When the Nb2MoGe6 (001) surface in C222 (13.4 Å thin film) is calculated with DFT-r2SCAN, the surface energy is 1.7 J/m2.